DFT results

Compound, Space group, Case, Functional, Remark, Result, observed
AgI, F-43m, -3% biaxial strain in the (001) plane, PBE, -, density 5.441 g/cm³; mean distance to the nearest neighbour 2.859 Å; shortest distance from I to its first shell of neighbours 2.859 Å; longest distance from I to its first shell of neighbours 2.859 Å; strain normal to the (001) plane 4.607 %, "unstrained AgI (miersite, F-43m): density = 5.67 g/cm³ (calculated from X-ray cell)"
ordered RbCaCl2.5Br0.5, Cmmm, same cell size and shape as Cs2Ca2Cl5Br, LDA (VWN), doubtful, hole mass (harmonic mean over directions) 1.564 m_e, -
PtTe2, P-3m1, -, r²SCAN+rVV10, doubtful: it includes the strain energy of another functional's geometry, formation energy -0.43 eV/atom, formation enthalpy = -14 kcal/mol (298 K)
FeMnNi3Pd3, P-4m2, "+1% [110] uniaxial strain, lateral dimensions fixed", LDA, -, density of states within about 0.2 eV of the Fermi level 0.783 states/eV per atom; spin polarisation near the Fermi level -45.83 %; largest spin moment on one atom 3.445 μB, -
wurtzite GaN, P63mc, "(11-20) in-plane biaxial strain of +3.6%, no out-of-plane cell relaxation", PBEsol, doubtful, static dielectric constant 11.9, "unstrained GaN (wurtzite, P63mc): static permittivity = 9"
Al5Nb, P-3m1, -, PBEsol, -, lowest optical phonon at the zone centre (negative if imaginary) 24.90 cm⁻¹, -
Mo2Ni9Ti, R3m, +0.5% strain applied along the [0001] axis, EAM (force field), -, "energy relative to the unstrained cell 0.235 meV/atom; uniaxial stress, positive in tension 1.201 GPa", -
SnSiGe2O8, C2/m, C2/m order with 67% unlike pairs, rigid-ion Morse (force field), -, energy relative to the P-1 order -0.057 meV/atom, -
AsB4PSb2, P3m1, -, PBEsol, -, elastic constant C33 335.7 GPa; elastic constant C44 85.38 GPa; Poisson's ratio (Hill average) 0.170; Vickers hardness (empirical estimate) 15.93 GPa; longitudinal speed of sound in a polycrystal 7.036 km/s; transverse speed of sound in a polycrystal 4.437 km/s, -
GaHgO6Sn2, R3, -, r2SCAN, -, density of states within about 0.2 eV of the Fermi level 0.108 states/eV per atom, -
ordered Mg0.5Zn0.5H2O2, P2/m, -, revPBE+D3(BJ), -, calculated smallest direct gap 3.426 eV, -
wurtzite CuCl, P63mc, "+1.6% uniaxial strain along [1-100], other dimensions held", PBE, -, lowest optical phonon at the zone centre (negative if imaginary) 35.58 cm⁻¹, -